Computed values

Task: estimate the CCSD(T)//ωB97X-D3(BJ) result for the reaction AlH₂Cl(g) + e⁻ → AlHCl⁻(g) + H(g) (remark: not checked against measurements).
Answer: 0 K thermochemical threshold energy 1.96 eV

Task: estimate the B2GP-PLYP-D3(BJ)//ωB97X-D3(BJ) result for the gas-phase dissociative electron attachment e⁻ + C2H3 → CH2 + CH⁻ (parent molecule: vinyl radical) (remark: not checked against measurements).
Answer: 0 K thermochemical threshold energy 5.82 eV

Q: What does PBE0-D3(BJ)//ωB97X-D3(BJ) give for the gas-phase dissociative ionization e⁻ + HfClBr → HfBr + Cl⁺ + 2 e⁻ (remark: not checked against measurements)?
A: The 0 K thermochemical threshold energy is 18.26 eV.

Q: What does PBE0-D3(BJ)//ωB97X-D3(BJ) give for the gas-phase ion-pair formation e⁻ + MoMe6 → MoMe5⁺ (rearranged) + CH3⁻ + e⁻ (remark: not checked against measurements)?
A: The 0 K thermochemical threshold energy is 7.30 eV.

Task: estimate the CCSD(T)//ωB97X-D3(BJ) result for the gas-phase EI fragmentation SiHF₃ + e⁻ → [SiHF₂]⁺ + F + 2e⁻ (remark: not checked against measurements).
Answer: 0 K thermochemical threshold energy 15.41 eV

Task: estimate the CCSD(T)//ωB97X-D3(BJ) result for the reaction Mg(CF₃)Cl(g) + e⁻ → Mg(CF₃)⁻(g) + Cl(g) (remark: not checked against measurements).
Answer: 0 K thermochemical threshold energy 3.10 eV

Q: What does ωB97M-V//ωB97X-D3(BJ) give for the gas-phase dissociative ionization e⁻ + CH2FI → CHFI + H⁺ + 2 e⁻?
A: The 0 K thermochemical threshold energy is 17.65 eV.

Q: What does r2SCAN-D4//ωB97X-D3(BJ) give for the gas-phase dissociative electron attachment e⁻ + NiO → Ni + O⁻ (remark: not checked against measurements; the double hybrid and the other functionals disagree; an electronic state is unsure)?
A: The 0 K thermochemical threshold energy is 2.80 eV.

Q: What does B2GP-PLYP-D3(BJ)//ωB97X-D3(BJ) give for the reaction MnOF₂(g) + e⁻ → MnF₂⁻(g) + O(g) (remark: not checked against measurements; spin-contaminated)?
A: The 0 K thermochemical threshold energy is 0.74 eV.

Task: estimate the CCSD(T)//ωB97X-D3(BJ) result for dissociative electron ionisation of an isolated WCl₂Br molecule giving neutral WClBr, Cl⁺ and 2 outgoing electrons (remark: not checked against measurements; a ground state's spin is unsure).
Answer: 0 K thermochemical threshold energy 17.27 eV

Task: estimate the ωB97M-V//ωB97X-D3(BJ) result for the gas-phase dissociative ionization e⁻ + Hmmp → (CH3)2COH + CH2OMe⁺ + 2 e⁻ (parent molecule: 1-methoxy-2-methyl-2-propanol).
Answer: 0 K thermochemical threshold energy 10.46 eV

Q: What does PBE0-D3(BJ)//ωB97X-D3(BJ) give for the gas-phase dissociative electron attachment e⁻ + CF2Cl2 → CF2Cl + Cl⁻ (remark: not checked against measurements)?
A: The 0 K thermochemical threshold energy is -0.16 eV.

Q: What does CCSD(T)//ωB97X-D3(BJ) give for the gas-phase dissociative electron attachment e⁻ + GaH2(NMe3) → GaH(NMe3) + H⁻ (remark: not checked against measurements)?
A: The 0 K thermochemical threshold energy is 1.30 eV.

Task: estimate the CCSD(T)//ωB97X-D3(BJ) result for the gas-phase dissociative ionization e⁻ + SnCp(OH) → SnCp⁺ + OH + 2 e⁻ (remark: not checked against measurements).
Answer: 0 K thermochemical threshold energy 9.18 eV

Task: estimate the PBE0-D3(BJ)//ωB97X-D3(BJ) result for the gas-phase dissociative ionization e⁻ + Cu(acac)(CNMe) → Cu(CNMe)⁺ + acac + 2 e⁻ (CNMe: methyl isocyanide, acac: acetylacetonato) (remark: not checked against measurements).
Answer: 0 K thermochemical threshold energy 9.86 eV

Q: What does r2SCAN-D4//ωB97X-D3(BJ) give for the reaction BH₂(OH)(g) + e⁻ → BH₂(g) + OH⁺(g) + 2e⁻ (remark: not checked against measurements)?
A: The 0 K thermochemical threshold energy is 19.25 eV.

Q: What does B2GP-PLYP-D3(BJ)//ωB97X-D3(BJ) give for the gas-phase ion-pair formation e⁻ + GaH2Et → GaH2⁻ + C2H5⁺ + e⁻ (remark: not checked against measurements)?
A: The 0 K thermochemical threshold energy is 10.00 eV.

Q: What does PBE0-D3(BJ)//ωB97X-D3(BJ) give for the gas-phase ion-pair formation e⁻ + CH2FBr → CH2F⁺ + Br⁻ + e⁻ (remark: not checked against measurements)?
A: The 0 K thermochemical threshold energy is 8.81 eV.

Task: estimate the PBE0-D3(BJ)//ωB97X-D3(BJ) result for the gas-phase dissociative electron attachment e⁻ + SnH2(NMe2)2 → SnH(NMe2)2⁻ + H (remark: not checked against measurements).
Answer: 0 K thermochemical threshold energy 0.87 eV

Q: What does B2GP-PLYP-D3(BJ)//ωB97X-D3(BJ) give for the reaction SnBr₂(g) + e⁻ → SnBr⁻(g) + Br(g) (remark: not checked against measurements)?
A: The 0 K thermochemical threshold energy is 2.00 eV.

Task: estimate the r2SCAN-D4//ωB97X-D3(BJ) result for the gas-phase dissociative ionization e⁻ + Ir(allyl)2 → Ir(allyl) + allyl⁺ + 2 e⁻ (remark: not checked against measurements).
Answer: 0 K thermochemical threshold energy 11.93 eV

Task: estimate the PBE0-D3(BJ)//ωB97X-D3(BJ) result for the gas-phase dissociative ionization e⁻ + SiMe2(OiPr) → SiMe(OiPr)⁺ + CH3 + 2 e⁻ (remark: not checked against measurements).
Answer: 0 K thermochemical threshold energy 9.88 eV

Task: estimate the r2SCAN-D4//ωB97X-D3(BJ) result for dissociative ionization of gaseous Ge(OH)₃ to Ge(OH)₂⁺ + OH + 2e⁻ by electron impact (remark: not checked against measurements).
Answer: 0 K thermochemical threshold energy 11.69 eV

Task: estimate the B2GP-PLYP-D3(BJ)//ωB97X-D3(BJ) result for the gas-phase ion-pair formation e⁻ + ZrCl(NMe2) → Zr(NMe2)⁺ (rearranged) + Cl⁻ + e⁻ (remark: not checked against measurements; a ground state's spin is unsure).
Answer: 0 K thermochemical threshold energy 7.41 eV

Q: What does ωB97M-V//ωB97X-D3(BJ) give for dissociative electron ionisation of an isolated GaCl(OH)₂ molecule giving neutral Ga(OH)₂, Cl⁺ and 2 outgoing electrons (remark: not checked against measurements)?
A: The 0 K thermochemical threshold energy is 17.25 eV.

Q: What does ωB97M-V//ωB97X-D3(BJ) give for dissociative electron ionisation of an isolated C₂H₅Cl molecule giving neutral CH₃CHCl, H⁺ and 2 outgoing electrons (parent molecule: chloroethane)?
A: The 0 K thermochemical threshold energy is 17.55 eV.

Q: What does ωB97M-V//ωB97X-D3(BJ) give for the gas-phase ion-pair formation e⁻ + CH3CF2 → CF2⁻ + CH3⁺ + e⁻ (parent molecule: 1,1-difluoroethyl radical) (remark: not checked against measurements)?
A: The 0 K thermochemical threshold energy is 12.07 eV.

Q: What does ωB97M-V//ωB97X-D3(BJ) give for dissociative electron ionisation of an isolated HfOF molecule giving neutral HfO, F⁺ and 2 outgoing electrons (remark: not checked against measurements)?
A: The 0 K thermochemical threshold energy is 23.14 eV.

Task: estimate the B2GP-PLYP-D3(BJ)//ωB97X-D3(BJ) result for the fragmentation of gas-phase CH₂FCH=CH₂ into neutral CHFCHCH₂ and the atomic hydrogen anion upon electron capture (parent molecule: 3-fluoropropene) (remark: not checked against measurements).
Answer: 0 K thermochemical threshold energy 2.99 eV

Q: What does B2GP-PLYP-D3(BJ)//ωB97X-D3(BJ) give for dissociative electron attachment to gas-phase CF₃O yielding O⁻ and CF₃ (parent molecule: trifluoromethoxy radical) (remark: not checked against measurements)?
A: The 0 K thermochemical threshold energy is 2.68 eV.

Task: estimate the CCSD(T)//ωB97X-D3(BJ) result for the reaction InH₃(C₂H₄)(g) + e⁻ → InH₂(C₂H₄)⁻(g) + H(g) (remark: not checked against measurements).
Answer: 0 K thermochemical threshold energy 1.85 eV

Task: estimate the B2GP-PLYP-D3(BJ)//ωB97X-D3(BJ) result for the gas-phase ion-pair formation e⁻ + CF3NO → CF2NO⁺ (much stretched) + F⁻ + e⁻ (parent molecule: trifluoronitrosomethane) (remark: not checked against measurements; a ground state's spin is unsure; DFT may falsely share the charge between the ion's pieces).
Answer: 0 K thermochemical threshold energy 10.40 eV